Calculated properties

Crystal & Symmetry & experiment & Functional & Result \\
\hline
B$_{6}$TiVW & P$\bar{6}$m2, no. 187 & - & r²SCAN & mass density 7.69 g/cm^3; E$_{compound}$ − E$_{competing}$ phases 68 meV per atom; cohesive energy of the solid 6.74 eV atom⁻¹; Fermi-level density of states 0.34 per eV per atom \\
TlInCl2 & P4/mmm & - & r2SCAN+rVV10 & mass density 5.98 g/cm^3; E$_{compound}$ − E$_{competing}$ phases 49 meV per atom; cohesive energy of the solid 2.99 eV atom⁻¹ \\
MgZr3O & Pm-3m & - & r²SCAN & mass density 5.70 g/cm^3; E$_{compound}$ − E$_{competing}$ phases 114 meV per atom; cohesive energy of the solid 5.43 eV atom⁻¹; Fermi-level density of states 0.79 per eV per atom \\
AuCu3-type In$_{3}$Th & - & density = 9.25 g/cm³ (L12, 298 K, X-ray powder diffraction) & r²SCAN & mass density 9.08 g/cm^3; E$_{compound}$ − E$_{competing}$ phases -116 meV per atom; cohesive energy of the solid 3.74 eV atom⁻¹; Fermi-level density of states 0.57 per eV per atom \\